First-principles data

mBJ run on orthorhombic ZrSnHf2O8 [Cmmm, no. 65], superlattice with a 1 + 1 repeat finished: hole mass (harmonic mean over directions) = 2.181 m_e
GGA-PBEsol run on tetragonal ordered CsNaTe0.5S0.5 [P4mm, no. 99], superlattice with a 1 + 1 repeat finished: hole mass (harmonic mean over directions) = 1.072 m_e
rSCAN run on tetragonal BaO2 finished: hole mass (harmonic mean over directions) = 2.907 m_e
GGA-PBE run on BaSrF4 [P4/nmm], 2 + 2 superlattice (remark: doubtful) finished: hole mass (harmonic mean over directions) = 3.987 m_e
GGA-PBEsol run on tetragonal NaLaTi2O6 [P4/mmm, no. 123] (remark: doubtful) finished: hole mass (harmonic mean over directions) = 1.211 m_e
GLLB-SC run on orthorhombic ordered CaMgAsI0.5Br0.5 [Pmm2, no. 25], superlattice with a 1 + 1 repeat finished: hole mass (harmonic mean over directions) = 1.801 m_e
r2SCAN meta-GGA run on cubic perovskite BaTiO3 (remark: doubtful) finished: hole mass (harmonic mean over directions) = 1.192 m_e
r2SCAN+D3(BJ) run on monoclinic ordered Cs0.5Rb0.5CuS2 [C2/m, no. 12], superlattice with a 2 + 2 repeat (remark: doubtful) finished: hole mass (harmonic mean over directions) = 3.589 m_e
r2SCAN meta-GGA run on trigonal ordered Sc0.5In0.5N [P3m1, no. 156], superlattice with a 3 + 3 repeat finished: hole mass (harmonic mean over directions) = 0.594 m_e
DFT-LDA run on 2H-CuScO2 [P63/mmc] finished: hole mass (harmonic mean over directions) = 2.010 m_e
GGA-PBEsol run on tetragonal ordered Al0.5Ga0.5N [P-4m2, no. 115], superlattice with a 3 + 3 repeat finished: hole mass (harmonic mean over directions) = 0.607 m_e
GGA-PBE run on AlGaP2 [P-4m2], 1 + 1 superlattice finished: hole mass (harmonic mean over directions) = 0.286 m_e
GFN1-xTB (tight binding) run on hexagonal GeSi2C3 [P63mc, no. 186] finished: hole mass (harmonic mean over directions) = 1.057 m_e
r2SCAN meta-GGA run on Sr2Ca2As2O [Cmm2], 2 + 2 superlattice finished: hole mass (harmonic mean over directions) = 0.410 m_e
revPBE run on cubic WO3 (remark: doubtful) finished: hole mass (harmonic mean over directions) = 1.792 m_e
r2SCAN meta-GGA run on tetragonal CsSnClIBr [P4/mmm, no. 123], superlattice with a 1 + 1 repeat finished: hole mass (harmonic mean over directions) = 0.049 m_e
r2SCAN meta-GGA run on tetragonal ordered In0.5Al0.5P [P-4m2, no. 115] finished: hole mass (harmonic mean over directions) = 0.271 m_e
GGA-PBE run on tetragonal ordered PbHf0.5Zr0.5O3 [P4mm, no. 99], superlattice with a 1 + 1 repeat finished: hole mass (harmonic mean over directions) = 0.549 m_e
RPBE run on rhombohedral ordered TiNiSi0.5Ge0.5 [R3m, no. 160], superlattice with a 1 + 1 repeat finished: hole mass (harmonic mean over directions) = 0.946 m_e
r2SCAN meta-GGA run on tetragonal Cs2CdPbBr6 [P4/mmm, no. 123], superlattice with a 2 + 2 repeat finished: hole mass (harmonic mean over directions) = 0.224 m_e
r2SCAN meta-GGA run on SnCl4 [P2/c] (remark: doubtful) finished: hole mass (harmonic mean over directions) = 1.980 m_e
rSCAN run on tetragonal CsAlF4 [I-4m2, no. 119] finished: hole mass (harmonic mean over directions) = 5.123 m_e
PBE+D3 run on orthorhombic InGaAl4P2As4 [Pmm2, no. 25], superlattice with a 1 + 1 repeat finished: hole mass (harmonic mean over directions) = 0.217 m_e
GGA-PBE run on monoclinic ordered Cd0.75Zn0.25S0.5Se0.5 [Pm, no. 6] finished: hole mass (harmonic mean over directions) = 0.271 m_e
r2SCAN+D4 run on orthorhombic ordered In0.75Al0.25As0.5P0.5 [Pmm2, no. 25], superlattice with a 2 + 2 repeat finished: hole mass (harmonic mean over directions) = 0.147 m_e
GGA-PBEsol run on CdAlGaS4 [I-4], 1 + 1 superlattice (remark: doubtful) finished: hole mass (harmonic mean over directions) = 1.912 m_e
GGA-PBEsol run on rhombohedral B2AsSb [R3m, no. 160] finished: hole mass (harmonic mean over directions) = 0.222 m_e
GGA-PBEsol run on A-type Y2O3 [P-3m1, no. 164] finished: hole mass (harmonic mean over directions) = 0.869 m_e
GGA-PBEsol run on LaScTa2O8 [Cm] (remark: doubtful) finished: hole mass (harmonic mean over directions) = 4.304 m_e
DFT-LDA run on cubic Tl2TeCl6 [Fm-3m, no. 225] (remark: doubtful) finished: hole mass (harmonic mean over directions) = 5.822 m_e
mBJ run on tetragonal ordered Cd0.5Mg0.5O [P-4m2, no. 115] finished: hole mass (harmonic mean over directions) = 1.312 m_e
revPBE run on trigonal ordered Cd0.25Mg0.25Zn0.5Se0.5S0.5 [P3m1, no. 156], superlattice with a 4 + 4 repeat finished: hole mass (harmonic mean over directions) = 0.453 m_e